DFT results

With HSE06 on r²SCAN geometries, we obtain for an O atom (bonded to 2 In and 2 Zn; 3.98 Å from the defect) at interstitial H (charge -1; as H on metal; nearest metals In at 1.8 Å, In at 2.0 Å, In at 2.9 Å, In at 2.9 Å and In at 3.0 Å) in amorphous In-Zn mixed oxide with a molar In-to-Zn ratio of 1:1 (remark: such values missed their lab check; a learned potential made the glass; usually not the lowest form at this charge) a quadrupole coupling C_Q of ¹⁷O of 2.21 MHz. With rev-vdW-DF2, we obtain for the formation of Ta(NH)I3* and HI* from Ta(NH)I4* and H* on the nitrogen-terminated (10-11) facet of ε-TaN (remark: this method missed its lab check; a much lower path may exist; a reactant or product has no intact minimum) an activation barrier from the separately adsorbed reactants of 2.89 eV. With transition-state theory on r²SCAN+rVV10, we obtain for trichloro(cyclopentadienyl)hafnium adsorbed on a full inhibitor layer of butanethiol (bound by BuSH → C4H9S* + ½ H2; 6.1 per nm²), less one molecule per cell, on bare Cu(111) surface (in-plane cell area 1.48 nm²) (remark: not checked against measurements; with estimated vibrations) a log10 of the rate constant of molecular desorption in s⁻¹ (150 °C) of 12.2. Calculations on interstitial H in amorphous InGaZnO4 (cooled at 3 K/ps) (charge 0, with H bonded to Zn at 1.74 Å, In at 2.45 Å, and 2.28 Å from the nearest O) with r²SCAN (remark: a learned potential made the glass) yield a Bader charge of H of -0.16 e. Calculations on Ca-doped polar orthorhombic HfO2 (Pca2₁) with Ca on 3.12% of cation sites and charge-compensating vacancies on 1.56% of O sites (zero stress, single Hf31CaO63 SQS cell, homogeneous polarization switching with polar and spacer layers interchanged) with r²SCAN (remark: not checked against measurements) yield an energy of the reversed state relative to the start, with the dopants left in place of 16.9 meV per formula unit and a spontaneous polarization (half the charge switched along c) of 48.3 μC/cm². Calculations on gaseous MnBr3⁺ (sextet, rearranged, cation of: manganese tribromide) with ωB97X-D3(BJ) yield a harmonic wavenumber (mode 1 of 6 in ascending order) of 23 cm-1, a harmonic wavenumber (mode 2 of 6 in ascending order) of 37 cm-1, a harmonic wavenumber (mode 3 of 6 in ascending order) of 100 cm-1, a harmonic wavenumber (mode 4 of 6 in ascending order) of 133 cm-1, a harmonic wavenumber (mode 5 of 6 in ascending order) of 336 cm-1 and a harmonic wavenumber (mode 6 of 6 in ascending order) of 386 cm-1. Calculations on a single Ti adatom on clean MgO(100) (adsorbed without reacting with the surface) with GGA-PBEsol (remark: the same calculation in r2SCAN+rVV10 missed its lab check) yield a binding energy against the free atom (positive if bound) of 1.93 eV. With GGA-PBEsol, we obtain for Zn at the Ga position in zinc-blende gallium antimonide (space group F-43m, No. 216) (q = -1) a distance from Zn to Sb (the 4 nearest Sb) of 2.60 Å. Calculations on Cd at the Ti position in rock-salt titanium carbide (space group Fm-3m, No. 225) with GGA-PBEsol (remark: not checked against measurements) yield a relaxation volume of 6.6 Å³, a slope of the formation energy with tensile biaxial strain in the (001) plane of -171 meV/% and a slope of the formation energy with tensile strain under uniaxial stress along [100] of -70 meV/%. Calculations on a Ga atom (bonded to 3 C, and to N of the surface) of intact adsorbed GaMe3 on bare AlN(10-10) (coverage 1.08 per nm²) with r²SCAN ΔSCF on r²SCAN+rVV10 geometries (remark: not checked against measurements; partly dissociated, with a bond stretched by over 18%; at best metastable, as a reacted form is lower) yield a core-level Ga 2p3/2 binding-energy shift (relative to Ga bonded to 3 C in gaseous GaMe3) of -1.27 eV, an initial-state part of the Ga 2p3/2 shift (relative to Ga bonded to 3 C in gaseous GaMe3) of 0.10 eV and a final-state (screening) part of the Ga 2p3/2 shift (relative to Ga bonded to 3 C in gaseous GaMe3) of -1.37 eV. Calculations on L12 Pd3Sn (at the r2SCAN equilibrium geometry) with r²SCAN+SOC yield a ballistic conductance per area (across the (001) plane) of 0.163 ×10¹⁵ S/m², a ballistic conductance per area (across the (110) plane) of 0.164 ×10¹⁵ S/m² and a ballistic conductance per area (across the (111) plane) of 0.157 ×10¹⁵ S/m². Calculations on the reaction Ru(tmm)(CO)3 → Ru(tmm)(CO)2* + CO (Ru(tmm)(CO)3 = tricarbonyl(trimethylenemethane)ruthenium) at a full inhibitor layer of acetic acid (bound by AcOH + OH* → C2H3O2* + H2O; 4.1 per nm²) on a-TiO2 slab with 4.1 surface OH per nm² (in-plane cell area 1.46 nm²) with rev-vdW-DF2//r²SCAN+rVV10 (remark: not checked against measurements; one patch of a glass that a learned potential made) yield a reaction energy (from the separated reactants to the adsorbed products) of 0.87 eV and a reaction energy (from the separated reactants to the separated products) of 1.00 eV. Calculations on the Al(N(CH3)2)I2 surface species on γ-TiAl(110) cut so that Al forms the outermost layer with RPBE//rev-vdW-DF2 (remark: the same calculation in rev-vdW-DF2 missed its lab check; some starts fell apart, so it may be short-lived) yield an adsorption energy (negative if bound) of -1.34 eV and a formation energy (against Al(s), CH4(g), NH3(g), HI(g) and H2(g)) of -1.15 eV. Calculations on gaseous Ni(EtCp)2⁺ (doublet, cation of: bis(ethylcyclopentadienyl)nickel) with ωB97X-D3(BJ) yield a Hirshfeld charge on the Ni atom of 0.23 e, a least positive Hirshfeld charge on one ethylcyclopentadienyl ligand of 0.38 e, a most positive Hirshfeld charge on one ethylcyclopentadienyl ligand of 0.39 e, a Hirshfeld spin population on the Ni atom of 0.68 and a Hirshfeld spin population on each ethylcyclopentadienyl ligand of 0.16. Calculations on zinc blende AlN doped with 8.33% In on the cation sites (no applied stress, one SQS realization with cell contents Al44In4N48) with GGA-PBEsol (remark: the same calculation in HSE06 missed its lab check) yield a calculated band gap (counting any defect levels) of 3.02 eV. With r²SCAN+rVV10, we obtain for a free-standing (111) film of 5 cation layers cut from monoclinic (P21/c) HfO2 (with 3 H2O taken up on each face per 49 Å² cell) (remark: not checked against measurements) a mean bond length in cation layer 1 (counted from the surface, mean of both faces) of 2.124 Å, a mean bond length in cation layer 2 (counted from the surface, mean of both faces) of 2.122 Å and a mean bond length in cation layer 3 (counted from the surface, mean of both faces) of 2.123 Å. With rev-vdW-DF2, we obtain for solid In(C5H6ClO2)3 (C5H6ClO2 has SMILES CC(=O)C(Cl)=C(C)[O-]) (molecular crystal, SG C2/c, 2 f.u./primitive cell, hypothetical packing modeled on the Fe analog) a density of 1.826 g/cm³ and a lattice constant along the unique axis of 9.438 Å. With scalar-relativistic CCSD(T), we obtain for an isolated pair of neutral Li and B atoms (lowest electronic state found, head-on collision, by centre-of-mass energy) (remark: not checked against measurements) a distance of closest approach (at 1000 eV) of 0.1211 Å and a distance of closest approach (at 3000 eV) of 0.0539 Å. With r²SCAN+rVV10, we obtain for the etch step F2(g) → F (on a further Si and a further Si) + F (on the site's neighbour Si), with the surface's Si-Si parted (the first reaction of F2 near the C-Si back bond of (*Si)2(*SiF)CF; C in place of the reacting Si atom) on Si(100)(2×1) with two F atoms per dimer (one on each Si) (A_cell = 1.18 nm²) (remark: this method missed its lab check on barriers; another bond may react more easily) an activation barrier (from the adsorbed state) of 0.06 eV, a transition-state energy (relative to the separated reactants) of -0.11 eV, a reverse barrier of 6.04 eV and an overall barrier (largest rise from any state to a later one) of 0.06 eV. With rev-vdW-DF2//r²SCAN+rVV10, we obtain for the reaction Mg(C5H5)2(g) + H* → MgC5H5* + C5H6(g) (exchange with a surface group; the molecule's C atom bonds to the surface group's H atom, and the rest of the molecule stays on the surface) at a surface N adatom on N-adatom 2×2 surface of Al0.25Ga0.75N(0001), covered with H (in-plane supercell area 1.04 nm²) (remark: not checked against measurements; a higher saddle may lie on the way; one random arrangement of the alloy; the saddle covers only a later part of the step) an activation barrier (from the start of the path) of 1.21 eV, a transition-state energy (relative to the separated reactants) of 0.57 eV, a reverse barrier (from the adsorbed products) of 0.55 eV and an overall barrier (largest rise from any state to a later one, desorption included) of 1.21 eV. With r²SCAN+rVV10, we obtain for the etch step (*O)Si(OH)3 + HCOOH(g) → *OH + Si(OCHO)(OH)3(g) (HCOOH breaking the last Si-O back bond; once the site has reacted with 2 H2O) on (101) surface of α-cristobalite SiO2 with a single-silanol density of 4.9 nm⁻² (A_cell = 1.63 nm²) a highest occupied level of the slab (before the step, relative to vacuum) of -8.26 eV, a lowest unoccupied level of the slab (before the step, relative to vacuum) of -1.62 eV and a change in the cell's outward dipole (at the transition state, from the surface before the step) of -0.07 e Å. Calculations on the vapor-phase elimination of atomic Cl from RuF2Cl to give RuF2 with CCSD(T)//ωB97X-D3(BJ) (remark: not checked against measurements) yield a bond dissociation energy at 0 K of 2.35 eV. Calculations on 3-atom Mo nanocluster on adsorbate-free beta-Si3N4(0001) (lowest in energy among the heaped or upright isomers) with r²SCAN+rVV10 (remark: the surface is metastable, as it has a lower form) yield a shortest Mo-Mo distance within the cluster of 2.26 Å, a shortest distance to a surface N atom of 1.97 Å, a net Bader charge on the cluster of 1.93 e, a net Hirshfeld spin moment on the cluster of 0.0 μB and an adhesion energy against the free cluster frozen in this shape (positive if bound) of 10.77 eV. Calculations on the gas-phase reaction Co(vtms)(CO)2(NO) → Co(vtms)(CO)(NO) + CO (vtms: vinyltrimethylsilane) with r²SCAN-D4//PBE0-D3(BJ) (remark: this method missed its lab check; the functionals disagree widely; the program warned about an electronic state) yield a bond dissociation enthalpy at 298 K of 144.0 kJ/mol.